DFT results

Ti (P63/mmc), free-standing 1.86 nm thick (0001) film, 8 atomic layers by DFT (r2SCAN) (remark: magnetic here, unlike the bulk, perhaps spuriously; functionals differ widely on its moments) -> largest atomic magnetic moment 0.92 μB, lowest atomic magnetic moment (negative if opposed to the largest) -0.27 μB, net sum of the atomic magnetic moments (per 8-atom cell) 1.42 μB
reaction Ni(Me-amd)2* → Ni(CH3NC(CH3)NCH2)(Me-amd)* + H* on Ni/Si-terminated NiSi(111) precovered with 2.6 N(CH3)2 per nm², 1.54 nm² cell, Me-amd: N,N'-dimethylacetamidinate by rev-vdW-DF2 (remark: this method missed its lab check on clean surfaces' barriers; the surface itself rearranges; the layer rearranges into a higher form than its reference, and a lower one may exist; only an estimate, as no saddle converged) -> energy of the transition state relative to the gas-phase reactant -1.72 eV, energy of the transition state less that on the clean surface, both relative to the gas 1.75 eV
gallium monoarsenide (GaAs), platinum in an interstitial position (Pt_i), charge +1, spin 1/2, about C1 symmetry, nucleus: Ga with 4 As at 2.44 to 2.46 Å, 2.44 Å from the atom with the most spin by hybrid DFT (HSE06) (remark: the isotropic part lacks core polarization) -> isotropic ⁶⁹Ga hyperfine coupling a -44.5 MHz, axial ⁶⁹Ga hyperfine coupling b (A∥ = a + 2b) -1.51 MHz
non-crystalline In–Ga–Zn oxide with [In]:[Ga]:[Zn] = 1:1:2, O atom (bonded to 1 In, 2 Ga and 1 Zn at 1.84 to 2.32 Å), pristine, quenched model 8 by LAK on r2SCAN geometries (remark: such values missed their lab check; a learned potential made the glass) -> quadrupole coupling C_Q of ¹⁷O 2.45 MHz
CH3OH(ads) on HfN(100) with Hf/N termination by rev-vdW-DF2 -> shortest bond from adsorbate O to surface Hf 2.33 Å, C-H bond length within the adsorbate 1.10 Å, C-O bond length within the adsorbate 1.45 Å, O-H bond length within the adsorbate 0.98 Å
hydroxylated (101) face of α-cristobalite SiO2 with 4.9 OH nm⁻² present as single silanols, band of the bend of OH bonded to Si (the 2nd highest in wavenumber of 3 such; one mode per cell) at the reacting site after the step O-H* + RuCpEt(CO)2 → O-Ru(C5H5)(CO)2* + C2H6, supercell cross-section 1.6 nm² by rev-vdW-DF2 (remark: not checked against measurements; the product may have lower forms) -> infrared intensity (per cell, field normal to the surface) 5.2 km/mol
cubic Y2O3 (Ia-3), P on O's site by hybrid DFT (HSE06) (remark: not checked against measurements) -> highest stable charge 7 e
amorphous InGaZnO4 with 6.9 OH per nm², C atom (bonded to 3 H and C; one of 4 alike) of intact adsorbed SiH2(NEt2)2, coverage 0.43 per nm² by r2SCAN on r2SCAN+rVV10 geometries (remark: one small patch, and a learned potential made the glass; the surface is metastable, as it has a lower form; at best metastable, as a reacted form is lower; a bond of the surface opens) -> Bader charge of C (ground state) 0.00 e, Bader charge of C (with the core hole, counting its charge) -1.12 e, adsorbate's gain of Bader electrons with the core hole (which overstates the charge transfer) 0.07, range of the initial-state C 1s shifts over the like atoms (highest less lowest) 0.61 eV
zinc monoxide (ZnO), strontium substitutional on zinc (Sr_Zn), charge-neutral by DFT (r2SCAN) -> on-site force constant of Sr (softest direction) 10.8 eV/Å², on-site force constant of Sr (intermediate direction) 12.6 eV/Å², on-site force constant of Sr (stiffest direction) 12.6 eV/Å²
Co at the coincidence interface of Rh(111) with two sheets of graphene, area per solute 0.81 nm², commensurate at 13:16 surface cells, twist angle of 13.9°, in-plane strains of -1.6% and -1.6% in the graphene by RPBE+D4 (remark: the same calculation in r2SCAN missed its lab check; an idealized interface, with no sites tried inside the graphene; its dispersion energy is unsure; its electronic state is unsure) -> Rice-Wang change in the work of separation per solute atom (negative if embrittling) (solute on the graphene fracture surface) 4.59 eV
hexagonal La2O3 (P-3m1), Ni on La's site, net spin 6 μB at charge +3 and 5 μB at charge +2 by hybrid DFT (HSE06) (remark: the same atoms are lower as another defect; the spin is unsure; the host also self-traps holes; from an extrapolated curve; such barriers missed their lab check, and real ones can be far lower) -> classical capture barrier from the configuration-coordinate curves (hole capture at charge +2) 0.06 eV, Marcus capture barrier (hole capture at charge +2) 0.07 eV
MgF2(110), reaction Mg* + 2 F* + N2H4(g) → Mg vacancy + MgF2(N2H4)(g) at a top Mg atom (originally bonded to 5 F), 1.58 nm² cell by HSE06-D3(BJ)//r2SCAN+rVV10 (remark: not checked against measurements) -> overall reaction energy per atom removed 4.60 eV
reaction Ti(CH3)(NH3)Cp2* → Ti(NH3)Cp2* + CH3* on N/Ti-terminated TiN(100) by optB88-vdW//rev-vdW-DF2 (remark: the same calculation in rev-vdW-DF2 missed its lab check; only an estimate, as no saddle converged) -> activation barrier from the adsorbed reactant 0.57 eV
magnesium monoxide (MgO), carbon substitutional on oxygen (C_O), charge +4, C3v symmetry, local vibrational mode: the highest of 2 by DFT (r2SCAN) (remark: its lab check passed, but had no case like this) -> isotope shift of the harmonic wavenumber (¹³C in place of ¹²C at the defect's C) -27.5 cm-1
V on Si's site with added H near the interface of nitrided SiO2 on the polar faces of 4H-SiC, 3.1 Å into the 4H-SiC from interface 1, the Si face, (0001), of 4H-SiC against nitrided SiO2 by HISS (remark: one site in one model; not checked against measurements) -> passivation reaction energy (negative if exothermic) exchanging atoms with H2 molecules (Fermi level at mid-gap of 4H-SiC) 0.52 eV
CaMgSi2O6 (amorphous), reaction Ca-O + H2 → Ca-H + H-O of one molecule with one Ca-O bond, one typical bond of length 2.36 Å, attacked Ca linked to 6 O, leaving O linked to 1 Si, 1 Mg and 1 Ca making 104° and 129° with the bond by PBE0-D3(BJ) on r2SCAN+rVV10 geometries (remark: the same calculation in r2SCAN+rVV10 missed its lab check on reaction energies; a learned potential made the glass; other bonds change too; the search is unsure in glasses with a metal; the attacked bond doesn't fully break) -> reaction energy (from the free gas and the empty glass, negative if favourable) 2.20 eV
aluminium nitride (AlN), magnesium–beryllium complex (Mg_Al–Be_Al), charge 0, spin 1, about C1 symmetry, nucleus: N with 1 Be at 1.70 Å, 2 Al at 1.92 to 1.95 Å and 1 Mg at 2.21 Å, 3.22 Å from the atom with the most spin by hybrid DFT (HSE06) -> principal ¹⁴N hyperfine value (smallest in size) -5.66 MHz, principal ¹⁴N hyperfine value (middle in size) -7.52 MHz, principal ¹⁴N hyperfine value (largest in size) 43.1 MHz, core-polarization part of the isotropic ¹⁴N hyperfine coupling -17.3 MHz
c-diindium trioxide, iridium substitutional on indium (Ir_In), 6-fold O-coordinated In site, mean distance 2.18 Å, total magnetic moment 2 μB for q = +2 and 1 μB for q = +1 by r2SCAN + one-dimensional multiphonon theory with HSE06 coupling (remark: the host also self-traps holes; from an extrapolated curve; the repulsion is overstated; depends on where the coupling is taken; such values missed their lab check badly, and real capture can be far faster) -> direct multiphonon capture cross-section at 300 K (hole capture at charge +1) 1.7e-20 cm²
water-induced Ge–N bond breaking at an oxidized germanium nitride surface under aqueous conditions (cluster model: GeF3-NH2), microsolvated by 3 additional waters, in pure water, associative channel by r2SCAN-D4/SMD//B3LYP-D4 (remark: this method missed its lab check; the change with temperature is unreliable) -> log10 of the Eyring rate per bond in s⁻¹ (80 °C, in pure water) 1.5, log10 of the Eyring rate per bond in s⁻¹ (160 °C, in pure water) 3.6
ferroelectric orthorhombic hafnium(IV) oxide, hydrogen–fluorine complex (H_i–F_O), charge -1, spin 1/2, on the O site with 3 Hf at a mean 2.10 Å, about C1 symmetry, nucleus: Hf with 1 H at 1.98 Å, 6 O at 2.07 to 2.58 Å and 1 F at 2.54 Å, with the most spin by r2SCAN on HSE06 geometries (remark: this charge is never the stable one; the electron may be partly the host's own) -> net spin on the atom (in its Voronoi cell) 0.262 electrons
180°-twisted heterobilayer of CdCl2 atop ZrSe2 sliding from the stacking sequence AbC AcB to AbC BaC, site letters run upward, cations lowercase and anions uppercase, layers constrained to equal in-plane lattice constants by rev-vdW-DF2 (remark: not checked against measurements) -> lattice constant 3.790 Å, change in the electrostatic potential step (vacuum above minus below) -36.1 mV, switchable 2D polarization (half the magnitude of the change in the vertical dipole per area) 0.160 pC/m
amorphous indium zinc oxide with an atomic In:Zn ratio of 1:1, O atom (bonded to 2 In and 2 Zn; 3.63 Å from the defect) at an O vacancy holding one H (charge +1; as H on metal; the missing O was bonded to 1 In and 2 Zn; nearest metals Zn at 1.8 Å, In at 2.1 Å, Zn at 2.4 Å, Zn at 3.4 Å and Zn at 3.5 Å) by DFT (r2SCAN) (remark: such values missed their lab check; a learned potential made the glass; the structure isn't a minimum in HSE06) -> quadrupole coupling C_Q of ¹⁷O -1.85 MHz, field-gradient asymmetry η 0.03
GaAs (F-43m) with F on 6.25% of the As sites (1.4×10²¹ cm⁻³), non-SOC calculation, ordered array of charge-neutral dopants, local symmetry C2v, undoped lattice constants from r2SCAN by DFT (r2SCAN) (remark: not checked against measurements; the host is distorted throughout the cell; other states lie between the host-like edges) -> calculated change in the band gap on doping (between the host-like band edges) 0.398 eV
diamond-cubic Ge (Fd-3m), interstitial Cr, charge +1, 5 unpaired electrons, no free-carrier scattering, 1e20 defects/cm³ by r2SCAN + T-matrix and Boltzmann transport (remark: this method missed its lab check on dopants that give free carriers; leaves out scattering by the defect's spin or reorientation) -> mean phonon-defect scattering rate (0.5 THz) 0.032 ns⁻¹, mean phonon-defect scattering rate (1 THz) 0.81 ns⁻¹, mean phonon-defect scattering rate (1.5 THz) 19 ns⁻¹, mean phonon-defect scattering rate (2 THz) 82 ns⁻¹, mean phonon-defect scattering rate (3 THz) 38 ns⁻¹, mean phonon-defect scattering rate (4 THz) 100 ns⁻¹